Simulation summary

DFT-HSE06 predicts that interstitial C next to interstitial H in C [Fd-3m] (charge 0, spin 1/2, about Cs symmetry, nucleus: C with 4 C at 1.41 to 1.58 Å, 1.41 Å from the atom with the most spin) has a smallest-magnitude principal component of the carbon-13 HFC tensor of -24.1 MHz, an A(¹³C) principal value (second largest in magnitude) of -25.3 MHz, a largest-magnitude principal value of the ¹³C hyperfine tensor of -29.0 MHz and a core polarisation term of the ¹³C isotropic HFCC of 3.47 MHz.

DFT-HSE06 predicts that the (P_Si + V_Si) complex in 4H-SiC (4H polytype, charge -2, spin 1/2, on the hexagonal site of Si and the quasi-cubic site of Si, about C1 symmetry, nucleus: C with 4 Si at 1.88 to 1.90 Å, 2.92 Å from the atom with the most spin) has a smallest-magnitude principal component of the carbon-13 HFC tensor of 10.8 MHz, an A(¹³C) principal value (second largest in magnitude) of 10.8 MHz, a largest-magnitude principal value of the ¹³C hyperfine tensor of 27.6 MHz and a core polarisation term of the ¹³C isotropic HFCC of -5.87 MHz.